First-principles data

Calculations on a N vacancy in a-SiN1.333 (site-averaged, E_F at the VBM, chemical potential referenced to molecular N2) with DFT-HSE06 (remark: this method failed its lab check in oxides; a learned potential made the glass; a lower structure may be missing; the carrier often lies away from the defect) yield a defect formation energy (q = +2) of 0.52 eV.
With DFT-r2SCAN, we obtain for an interstitial C atom in a-In2O3 (averaged over sites, E_F = E_VBM, μ_C = E(graphite) per atom) (remark: the same calculation in HSE06 failed its lab check; a learned potential made the glass; only 1 of 5 sites gave a value) a defect formation energy (q = -1) of 6.02 eV.
With DFT-HSE06, we obtain for an interstitial H atom in a-Nb2O5 (site-averaged, E_F at the VBM, chemical potential referenced to molecular H2) (remark: this method failed its lab check; a learned potential made the glass; the carrier often lies away from the defect) a defect formation energy (q = 0) of 0.04 eV and a defect formation energy (q = -1) of 4.04 eV.
With DFT-r2SCAN, we obtain for Ir at the Al position in a-AlN (E_F = E_VBM, μ_Ir = E(fcc Ir), μ_Al = E(fcc Al), energies per atom, average over sites) (remark: the same calculation in HSE06 failed its lab check in oxides; a learned potential made the glass) a defect formation energy (q = +2) of 5.81 eV, a defect formation energy (q = +1) of 5.75 eV, a defect formation energy (q = 0) of 6.43 eV, a defect formation energy (q = -1) of 7.87 eV and a defect formation energy (q = -2) of 9.65 eV.
With DFT-r2SCAN, we obtain for an interstitial Al atom in a-SrTiO3 (site-averaged, E_F at VBM, μ_Al from fcc Al) (remark: the same calculation in HSE06 failed its lab check; a learned potential made the glass) a defect formation energy (q = +3) of -8.51 eV, a defect formation energy (q = +2) of -5.67 eV and a defect formation energy (q = +1) of -2.55 eV.